crystal; symmetry; system; theory; remark; equilibrium activation energy for diffusion by the Zr vacancy mechanism, relative to its most stable site (Zr-rich limit) [eV]; Si-rich equilibrium activation enthalpy of diffusion via V_Zr, with its most stable site as the zero of energy [eV]
zirconium disilicide (ZrSi₂); Cmcm; Pt in solid solution, chemical-potential range limited by precipitation of the pure elements or by vacancies forming spontaneously, without other compounds as competing phases; RPBE on r2SCAN geometries; "the same calculation in r2SCAN missed its lab check; this route is in doubt"; 10.14; 5.99